Calculated properties

We ran r2SCAN on Ca2PtAl4Ge2 [I4/mmm] and found that its average Ca Bader charge is 1.34 e, its average Pt Bader charge is -4.93 e, its average Al Bader charge is 1.75 e and its average Ge Bader charge is -2.37 e. When Ca₃Cu₂Ga₄ [C2/m] is calculated with r2SCAN, the C44 is 46.3 GPa, the C55 is 27.0 GPa, the C66 is 43.3 GPa, the C15 is -18.0 GPa, the C25 is -3.5 GPa and the C35 is -19.7 GPa. When Sc₆Sn₂CN [P4/mmm] is calculated with r2SCAN, the Sc–N nearest-neighbor distance is 2.22 Å, the Sc–C nearest-neighbor distance is 2.24 Å and the Sc–Sn nearest-neighbor distance is 3.16 Å. When Zr₅Co₆Zn [Immm] is calculated with r2SCAN, the plasma energy ħω_p is 3.04 eV, the root-mean-square Fermi velocity is 3.84 ×10⁵ m/s, the product of resistivity and mean free path is 21.9 ×10⁻¹⁶ Ω m², the smallest intraband plasma frequency is 2.72 eV, the highest plasma frequency ωp in any direction is 3.19 eV and the ρλ product along the best axis is 19.7 ×10⁻¹⁶ Ω m².